{"formula": "gas-phase reaction Ge(OMe)2 → GeH(OMe) + HCHO", "xc": "ωB97M(2)//PBE0-D3(BJ)", "remark": "not checked against measurements", "reaction enthalpy at 298 K [kJ/mol]": 193.8}
{"formula": "gas-phase formation of Cu(CH3O) and HI from CuI and CH3OH by protonolysis", "xc": "PBE0-D3(BJ)//ωB97X-D3(BJ)", "remark": "the same calculation in ωB97M-V missed its lab check on transition metals' reaction enthalpies", "reaction enthalpy at 298 K [kJ/mol]": 176.4}
{"formula": "gas-phase reaction InH2(NEt2) → InH + HNEt2", "xc": "PBE0-D3(BJ)", "remark": "not checked against measurements", "reaction enthalpy at 298 K [kJ/mol]": 17.5, "reaction entropy at 298 K and 1 bar [J/(mol K)]": 137}
{"formula": "the gas-phase ligand exchange InF3 + Si2H6 → InHF2 + SiH3SiH2F", "xc": "PW6B95-D3(BJ)//ωB97X-D3(BJ)", "remark": "not checked against measurements", "reaction enthalpy at 298 K [kJ/mol]": -101.9}
{"formula": "the gas-phase reaction TaMe5 + NH3 → TaMe4(NH2) + CH4", "xc": "CCSD(T)//PBE0-D3(BJ)", "remark": "not checked against measurements", "reaction enthalpy at 298 K [kJ/mol]": -114.7}
{"formula": "gas-phase formation of Al(NH2NH)(CH3)2 and HCl from Al(CH3)2Cl and N2H4 by protonolysis", "xc": "CCSD(T)//ωB97X-D3(BJ)", "reaction enthalpy at 298 K [kJ/mol]": 68.5}
{"formula": "gas-phase reaction SiCl3OC(CH3)(CHC(CH3)(O)) → CH3C(O)CHCCH2 + SiCl3OH", "xc": "RPBE//PBE0-D3(BJ)", "remark": "not checked against measurements", "reaction enthalpy at 298 K [kJ/mol]": 70.0}
{"formula": "gas-phase reaction MoO3 → MoO2 + O", "xc": "CCSD(T)//PBE0-D3(BJ)", "remark": "not checked against measurements; a large T1 diagnostic", "reaction enthalpy at 298 K [kJ/mol]": 571.8}
{"formula": "gas-phase ligand exchange between SiBr4 and Zn(C2H5)2 to form SiBr3CH2CH3 and Zn(C2H5)Br", "xc": "r²SCAN-D4//ωB97X-D3(BJ)", "remark": "not checked against measurements", "reaction enthalpy at 298 K [kJ/mol]": -123.8}
{"formula": "gas-phase reaction Mo(NtBu)2(OtBu)2 → Mo(NtBu)2(OH)(OtBu) + Me2C=CH2", "xc": "PBE0-D3(BJ)", "remark": "not checked against measurements", "reaction enthalpy at 298 K [kJ/mol]": 81.8, "reaction entropy at 298 K and 1 bar [J/(mol K)]": 200}
{"formula": "gas-phase reaction Zn(NEt2)2 + NH3 → Zn(NH2)(NEt2) + HNEt2", "xc": "ωB97M-V//PBE0-D3(BJ)", "remark": "not checked against measurements", "reaction enthalpy at 298 K [kJ/mol]": 3.1, "Gibbs energy of reaction at 298 K and 1 bar [kJ/mol]": -10, "Gibbs energy of reaction at 500 K and 1 bar [kJ/mol]": -21, "Gibbs energy of reaction at 700 K and 1 bar [kJ/mol]": -33}
{"formula": "gas-phase reaction Hf(N(CH3)2)4 + SiH3NHSiH3 → Hf(N(SiH3)2)(N(CH3)2)3 + HN(CH3)2", "case": "second reactant: a molecular model of an imide bridge; surface modeled: silicon nitride", "xc": "PBE0-D3(BJ)//ωB97X-D3(BJ)", "remark": "not checked against measurements", "reaction enthalpy at 298 K [kJ/mol]": -33.5}
{"formula": "the gas-phase reaction RuH2(PF3)4 → RuH(PF3)4 + H", "xc": "RPBE//PBE0-D3(BJ)", "remark": "not checked against measurements", "reaction enthalpy at 298 K [kJ/mol]": 285.7}
{"formula": "the gas-phase reaction TiH(OtBu)3 → Ti(OtBu)2 + tBuOH", "xc": "CCSD(T)//PBE0-D3(BJ)", "remark": "not checked against measurements", "reaction enthalpy at 298 K [kJ/mol]": 300.6}
{"formula": "the gas-phase abstraction GaF3 + CH3 → GaF2 + CH3F", "xc": "ωB97M-V//ωB97X-D3(BJ)", "reaction enthalpy at 298 K [kJ/mol]": 40.7, "Gibbs energy of reaction at 100 °C and 1 bar [kJ/mol]": 35.6, "Gibbs energy of reaction at 200 °C and 1 bar [kJ/mol]": 34.9, "Gibbs energy of reaction at 300 °C and 1 bar [kJ/mol]": 34.5, "Gibbs energy of reaction at 400 °C and 1 bar [kJ/mol]": 34.3}
{"formula": "gas-phase reaction POCl3 + NH3 → POCl2(NH2) + HCl", "xc": "CCSD(T)//PBE0-D3(BJ)", "remark": "not checked against measurements", "reaction enthalpy at 298 K [kJ/mol]": -26.7}
{"formula": "the gas-phase ligand exchange MoOCl3 + BH3 → MoH(O)Cl2 + BH2Cl", "xc": "PBE0-D3(BJ)//ωB97X-D3(BJ)", "remark": "not checked against measurements", "reaction enthalpy at 298 K [kJ/mol]": -12.6}
{"formula": "gas-phase reaction CH3N(CH3)CH2CH2NCH2 → CH3N(CH3)CHCH2 + CH2NH", "xc": "optB88-vdW//PBE0-D3(BJ)", "remark": "not checked against measurements", "reaction enthalpy at 298 K [kJ/mol]": 48.6}
{"formula": "the gas-phase insertion NbCl5 + SiH2 → Nb(SiH2Cl)Cl4", "xc": "PW6B95-D3(BJ)//ωB97X-D3(BJ)", "remark": "the same calculation in ωB97M-V missed its lab check on transition metals' reaction enthalpies", "reaction enthalpy at 298 K [kJ/mol]": -234.7}
{"formula": "gas-phase reaction Si(CH3)3(N(C(CH3)(NCH3))(CH3)) → CH3NC(CH3)NCH2 + SiH(CH3)3", "xc": "ωB97M-V//PBE0-D3(BJ)", "remark": "not checked against measurements", "reaction enthalpy at 298 K [kJ/mol]": 181.0}
{"formula": "gas-phase oxidative addition RhCp(CO) + SiH2Cl2 → RhH(SiHCl2)Cp(CO)", "xc": "r²SCAN-D4//ωB97X-D3(BJ)", "remark": "the same calculation in ωB97M-V missed its lab check on transition metals' reaction enthalpies", "reaction enthalpy at 298 K [kJ/mol]": -247.0}
{"formula": "gas-phase reaction Ti(NEt2)(OMe)3 → TiH(OMe)3 + EtN=CHMe", "xc": "PBE0-D3(BJ)", "remark": "not checked against measurements", "reaction enthalpy at 298 K [kJ/mol]": 174.4, "reaction entropy at 298 K and 1 bar [J/(mol K)]": 179}
{"formula": "insertion channel of the gas-phase SiF2 + AlH(CH3)2 reaction leading to AlH(SiF2CH3)(CH3)", "xc": "r²SCAN-D4//ωB97X-D3(BJ)", "reaction enthalpy at 298 K [kJ/mol]": -147.2}
{"formula": "gas-phase reaction CH3CH2OH → C2H4 + H2O", "xc": "PBE0-D3(BJ)", "remark": "not checked against measurements", "reaction enthalpy at 298 K [kJ/mol]": 64.4, "reaction entropy at 298 K and 1 bar [J/(mol K)]": 137}
{"formula": "gas-phase reaction AsH2(OiPr) → AsH + iPrOH", "xc": "r²SCAN-D4//PBE0-D3(BJ)", "remark": "not checked against measurements", "reaction enthalpy at 298 K [kJ/mol]": 132.6}
{"formula": "gas-phase reaction Rh(acnac)3 + NH3 → Rh(NH2)(acnac)2 + Hacnac", "case": "acnac: 4-methylamino-3-penten-2-onato", "xc": "PBE0-D3(BJ)", "remark": "not checked against measurements", "reaction enthalpy at 298 K [kJ/mol]": 145.5, "reaction entropy at 298 K and 1 bar [J/(mol K)]": 92}
{"formula": "gas-phase reaction cyclo[CH2CH2CH2CHCH] → cyclo[CH2CHCH2CHCH] + H", "xc": "RPBE//PBE0-D3(BJ)", "remark": "not checked against measurements", "reaction enthalpy at 298 K [kJ/mol]": 372.4}
{"formula": "gas-phase silylation Ni(CH2CHCH2)Cp + SiH4 → Ni(SiH3)Cp + CH3CHCH2", "xc": "PW6B95-D3(BJ)//ωB97X-D3(BJ)", "remark": "not checked against measurements", "reaction enthalpy at 298 K [kJ/mol]": 61.4}
{"formula": "reaction CpNi(C3H5)(g) + SiH2Cl2(g) → CpNiH(g) + SiHCl2CH2CHCH2(g)", "xc": "ωB97M-V//ωB97X-D3(BJ)", "remark": "not checked against measurements", "reaction enthalpy at 298 K [kJ/mol]": 74.1, "Gibbs energy of reaction at 100 °C and 1 bar [kJ/mol]": 56.1, "Gibbs energy of reaction at 200 °C and 1 bar [kJ/mol]": 51.8, "Gibbs energy of reaction at 300 °C and 1 bar [kJ/mol]": 47.5, "Gibbs energy of reaction at 400 °C and 1 bar [kJ/mol]": 43.3}
{"formula": "the gas-phase reaction Ti(CH3CH(CH3)O)4 → Ti(CH3CH(CH2)O)(CH3CH(CH3)O)2 + CH3CH(CH3)OH", "xc": "r²SCAN+rVV10//PBE0-D3(BJ)", "remark": "not checked against measurements", "reaction enthalpy at 298 K [kJ/mol]": 225.6}
{"formula": "gas-phase reaction CH3CHCHN(CH3)CH3 → HN(CH3)2 + CH3CCH", "xc": "r²SCAN+rVV10//PBE0-D3(BJ)", "remark": "not checked against measurements", "reaction enthalpy at 298 K [kJ/mol]": 160.9}
{"formula": "gas-phase reaction Hf(MeCp)2(CH3)2 + B(OH)(OSiH3)2 → Hf(OB(OSiH3)2)(MeCp)2(CH3) + CH4", "case": "second reactant: a molecular model of boron's hydroxyl; surface modeled: silica", "xc": "PBE0-D3(BJ)//ωB97X-D3(BJ)", "remark": "not checked against measurements", "reaction enthalpy at 298 K [kJ/mol]": -191.2}